- cubic Li3Tl (Fm-3m), at a pressure of 3 GPa: DFT-LDA density of states within about 0.2 eV of the Fermi level 0.347 states/eV per atom, mean Fermi velocity 9.125 10⁵ m/s
- orthorhombic FeC2 (Cmmm), with the lattice vectors of FeB2: DFT-LDA density of states within about 0.4 eV of the Fermi level 0.751 states/eV per atom, spin polarisation near the Fermi level -21.33 %, largest spin moment on one atom 0.297 μB
- open-framework Si (Si24) (Cmcm), -0.8% uniaxial strain along [010]: spline MEAM (force field) lowest optical phonon at the zone centre (negative if imaginary) 67.58 cm⁻¹
- monoclinic Ag2AcLaSe4 (P2/m): r2SCAN+SOC theoretical band gap 2.07 eV
- tetragonal AuSbAs2 (I-42d): DFT (PBEsol) bulk modulus 66 GPa
- RaAu2Cl6 (Immm): r2SCAN meta-GGA volume 28.6 Å³/atom
- La2Mn2O3S2 (I4/mmm): DFT-LDA largest spin moment on one atom 4.488 μB
- Mn2Fe2Ni (I4mm), +0.5% uniaxial strain along [001]: HSE06 hybrid DFT magnetic moment 3.10 μB/atom
- tetragonal Li2TlI3 (P-4m2): vdW-DF3-opt1 formation energy -1.27 eV/atom
- Rb2PbZnF6 (Fm-3m), at 2.5 GPa: BLYP theoretical band gap 3.97 eV
- tetragonal Y2Sc2O (P4/mmm): BEEF-vdW (remark: without LO-TO splitting) highest zone-center phonon 416 cm-1
- monoclinic MgGa2Se2Te2 (C2): BEEF-vdW (remark: without LO-TO splitting) highest zone-center phonon 251 cm-1
- tetragonal GaAl2As2Bi (I-4m2): DFT (PBEsol) formation energy -0.16 eV/atom
- orthorhombic Sr2PbO4 (Cmce), with the lattice vectors of Sr2SnO4: DFT (PBEsol) mean electronic relative permittivity 4.582, long-wavelength refractive index (mean over directions) 2.141
- tetragonal BaLu2As2 (I4/mmm): DFT (PBEsol) density of states within about 0.2 eV of the Fermi level 0.885 states/eV per atom, shear modulus (Hill average) 19.19 GPa, Young's modulus (Hill average) 49.49 GPa, elastic constant C11 78.77 GPa, elastic constant C12 27.90 GPa, elastic constant C13 20.29 GPa
- orthorhombic Pb2BiInS5 (Cmc21): PET-MAD-S 1.6 (machine-learned potential) (remark: doubtful: it relaxed to a cell whose proportions differ from the given one's by over 8%; without LO-TO splitting) highest zone-center phonon 343 cm-1
- tetragonal Li2LaAlO4 (I-42m): PBEsol+D3(BJ) (remark: doubtful: it includes the strain energy of another functional's geometry) formation energy -2.91 eV/atom
- orthorhombic K3AlP2 (Ibam), biaxial ε∥ = +2.4%, (001) plane: r2SCAN meta-GGA energy relative to the unstrained cell 4.637 meV/atom, mean in-plane stress, positive in tension 1.028 GPa
- rhombohedral Be4HgS5 (R3m): DFT (PBEsol) volume 16.0 Å³/atom
- rhombohedral MgIn2SiO6 (R-3): RS-DDH theoretical band gap 4.59 eV
- rhombohedral CrMo3Ru2 (R-3m), biaxial ε∥ = +1.2%, (11-20) plane: DFT (PBEsol) density of states within about 0.2 eV of the Fermi level 0.719 states/eV per atom, energy relative to the unstrained cell 5.854 meV/atom, mean in-plane stress, positive in tension 5.394 GPa
- CGe2Si5 (R3m): DFT-LDA (remark: doubtful: it includes the strain energy of another functional's geometry) formation energy 0.26 eV/atom
- tetragonal ScAuIn5 (P4/mmm): PET-OMAD-S (machine-learned potential) shear modulus (Hill average) 12.20 GPa, Young's modulus (Hill average) 34.47 GPa, elastic constant C11 83.76 GPa, elastic constant C12 49.15 GPa, elastic constant C13 60.08 GPa, elastic constant C33 82.76 GPa
- wurtzite-derived Mg2PN3: r2SCAN meta-GGA lowest optical phonon at the zone centre (negative if imaginary) 241.4 cm⁻¹, mean lattice thermal conductivity at 300 K 27.44 W/(m K), mean lattice thermal conductivity at 300 K with a single isotope of each element 28.15 W/(m K)